Within r²SCAN+D4, the tetragonal Al2SiS(110) surface in I-42d (slab thickness = 11.7 Å) is found to have a calculated electronic band gap of 0.94 eV.

monoclinic Al4BN2As3 in Cm was studied in TM, where its calculated electronic band gap equals 0.00 eV.

Within HSE06+D3, a 2D sheet of 12H-CdI2 in P-3m1 (1 ML) is found to have a calculated electronic band gap of 3.48 eV. In the lab, bulk CdI2 (phase not stated) shows a band gap of 3.1 eV (bulk).

the orthorhombic Ni-In-Sn compound Ni5In3Sn2(010) surface in Cmcm (slab thickness = 12.7 Å) was studied in GGA-PBEsol, where its calculated electronic band gap equals 0.00 eV.

the monoclinic cadmium mercury telluride CdHg2Te3(010) surface in Cc (slab thickness = 13.8 Å) was studied in HISS, where its calculated electronic band gap equals 1.41 eV.

Within LDA, the hexagonal Ti4C2AsP(11-20) surface in P-6m2 (slab thickness = 7.8 Å) is found to have a calculated electronic band gap of 0.00 eV.

Within LAK, orthorhombic francium antimonide Fr2Sb3 in Fmmm is found to have a calculated electronic band gap of 0.44 eV.

The (10-10) surface of HfPtAl in P-62m (6.1 Å film) was studied in HSE, where its calculated electronic band gap equals 0.00 eV.

monoclinic strontium indium oxide SrIn2O4 in P21/m was studied in HSE, where its calculated electronic band gap equals 3.65 eV. When SrIn2O4 (tunnel structure, Pnma) is measured, the band gap is 3.6 eV.

the monoclinic iron carbide Fe5C2(001) surface in C2/c (slab thickness = 12.2 Å) was studied in HSE, where its calculated electronic band gap equals 0.00 eV.

cubic iron arsenide Fe3As in Pm-3m was studied in LDA, where its calculated electronic band gap equals 0.00 eV.

Within HSE, monoclinic tantalum vanadium nitride TaV5N10 in Cm is found to have a calculated electronic band gap of 1.09 eV.

Within r²SCAN+D3(BJ), ThBrCl in P21/m is found to have a calculated electronic band gap of 0.00 eV.

Within GGA-PBEsol, tetragonal La-Ta-Fe compound LaTa2Fe3 in P4/mmm is found to have a calculated electronic band gap of 0.00 eV.

Within HSE, the (010) surface of PdGa3Sn in P21/m (5.8 Å film) is found to have a calculated electronic band gap of 0.00 eV.

The (010) surface of Au4ZnGe in Fddd (8.9 Å film) was studied in HSE, where its calculated electronic band gap equals 0.00 eV.